- Ti2AlC [P63/mmc], nitrogen trapped by the carbon vacancy, N in 6-fold Ti coordination: r2SCAN vibrational energy ħω of N in the fixed host (lowest of three modes) 62 meV, vibrational energy ħω of N in the fixed host (middle of three modes) 71 meV, vibrational energy ħω of N in the fixed host (highest of three modes) 71 meV
- the reaction SiBr3I* → SiBr2I* + Br* on Si-terminated HfSi(210) (axes b < c < a): harmonic transition-state theory on optB88-vdW//rev-vdW-DF2 (remark: the same calculation in rev-vdW-DF2 missed its lab check on barriers; a lower path, on which other bonds change too, may exist; the barrier may be too low, as DFT didn't follow the whole path; it probably has a faster way to split) log10 of the backward rate constant in s⁻¹ (300 °C, per site at unit coverages) 1.7, log10 of the reaction probability per collision from the gas (300 °C) 0.0